First-principles data

tetragonal copper rhenium oxide (CuReO4) in I41cd
functional: HSE06
theoretical minimum vertical gap between the valence and conduction bands: 2.67 eV
theoretical E_g (with SOC): 2.59 eV
theoretical minimum vertical band gap in the presence of SOC: 2.59 eV

rhombohedral Fr2RaP2O6 in R-3m
functional: HSE06
theoretical minimum vertical gap between the valence and conduction bands: 5.80 eV
theoretical E_g (with SOC): 5.36 eV
theoretical minimum vertical band gap in the presence of SOC: 5.79 eV

monoclinic C19H17N in P21
functional: HSE06
theoretical minimum vertical gap between the valence and conduction bands: 3.66 eV
theoretical E_g (with SOC): 3.65 eV

orthorhombic gold vanadium oxide (AuV2O6) in Ibam
functional: r2SCAN+U
theoretical minimum vertical gap between the valence and conduction bands: 0.65 eV
theoretical E_g (with SOC): 0.47 eV

brookite TiO2
functional: HSE06
theoretical minimum vertical gap between the valence and conduction bands: 3.87 eV
theoretical E_g (with SOC): 3.87 eV
measured: band gap = 3.0 eV (brookite), band gap = 3.2 eV (brookite, direct)

monoclinic sodium silver chromium chloride (Na2AgCrCl6) in P21/c
functional: r2SCAN+U
theoretical minimum vertical gap between the valence and conduction bands: 2.05 eV

Fr2GaF5 in P4/mmm
functional: HSE06
theoretical minimum vertical gap between the valence and conduction bands: 7.37 eV
theoretical E_g (with SOC): 6.87 eV
theoretical minimum vertical band gap in the presence of SOC: 6.87 eV

triclinic C12H10ClN3O4 in P-1
functional: r2SCAN+rVV10
theoretical minimum vertical gap between the valence and conduction bands: 2.24 eV